Simulation summary

Formula, Symmetry, Theory, Result
AuAgSi₄P₄, No. 13, PET-OMat-S (machine-learned potential), mean atomic volume 21.2 Å3/atom
ScTiCu, No. 189, GGA-PBEsol, net magnetization 0.14 Bohr magnetons per atom